Ag2HgSiSe3S [Cm, No. 8] by hybrid DFT (HSE06) -> computed energy gap 1.22 eV
Na3V3O8 [P-3, No. 147] by r2SCAN+U -> formation energy from the elements -2.38 eV atom⁻¹
Th3In2C [P4_132, No. 213] by DFT (r2SCAN) -> density ρ 10.44 g/cc, energy above the lowest-energy combination of other phases 73 meV atom⁻¹, E_coh 5.40 eV atom⁻¹, DOS at the Fermi level 1.00 per eV per atom
La3BiS6 [R-3, No. 148] by DFT (r2SCAN) -> cell volume per atom 29.8 Å³/atom
La3CI5 [P-1] by hybrid DFT (HSE06) -> Eg (HSE06) 0.55 eV
ordered Mg0.25Cd0.75S [I-42m, No. 121] by DFT (r2SCAN) -> computed energy gap 2.12 eV
Sc5O [C2/c], (110) surface by DFT (r2SCAN) -> surface formation energy 1.32 J m⁻²
Cu2NiSiO5 [C2/m, No. 12] by HSE06, on the structure from r2SCAN+U, of the electrons alone, at long wavelengths -> linear birefringence 0.087, refractive index n 1.904
Rb3AlO3 [C2/m, No. 12] by a fit to the RPA's screening (on r2SCAN's bands) -> inverse screening length 1.32 Å⁻¹
Ta2Al4C5 [R-3m, No. 166], (0001) slab by DFT (r2SCAN) -> surface formation energy 1.14 J m⁻²
LiPd8Sb2 [Immm, No. 71] by the Boltzmann equation for a metal (r2SCAN, scaled by Ziman's formula, with PBEsol's spin-orbit correction) -> r2SCAN Ziman electron-phonon resistivity at 77 K, SOC-corrected where applicable 2.27 uOhm cm
YBi3S6 [P2_1/m, No. 11] by r2SCAN+rVV10 -> BTE-calculated LTC along the a axis at room temperature using r2SCAN 1.09 W/m-K, lattice thermal conductivity along the b axis at room temperature (BTE, r2SCAN) 2.76 W/m-K, κL along c at room temperature (r2SCAN-BTE) 0.90 W/m-K, phonon MFP at 50% of cumulative κL at room temperature from the Boltzmann transport equation with r2SCAN 15.3 nm, average lattice thermal conductivity κL at room temperature without isotope scattering (Boltzmann transport equation, r2SCAN) 1.61 W/m-K, four-phonon scattering fraction for heat-carrying modes at room temperature from the Boltzmann transport equation with r2SCAN 7.4 %
In4Se3S [P63mc] by AMSET without the carriers' screening of phonons (r2SCAN's bands fitted to HSE06's, with spin-orbit coupling) -> relative contribution of polar optical phonons to electron scattering in the pure crystal at 900 K 93 %, thermoelectric power factor (PF) anisotropy ratio, best/worst axis, with electron doping optimised for the best axis (AMSET, T = 900 K) 1.3, peak n-type thermoelectric power factor S²σ at 900 K along the most favorable axis, from AMSET 5.4 μW/(cm K²), n-type electrical conductivity from AMSET at a carrier density of 10¹⁹ cm⁻³ and T = 900 K 122 S/cm, electron drift mobility μ computed using AMSET at a carrier density of 10¹⁹ cm⁻³ and 900 K 76 cm2/V·s
Ba12Ir2Au5 [Pm] by DFT (r2SCAN) -> cell volume per atom 37.1 Å³/atom
Sc2GeTe4 [R-3m, No. 166], (0001) slab by r2SCAN+rVV10 -> surface formation energy 0.15 J m⁻²
SrRuB [P4/nmm, No. 129] by r2SCAN with the coupling to phonons -> Sommerfeld coefficient γ (r2SCAN, SOC-corrected where applicable) 5.33 mJ/(mol K²)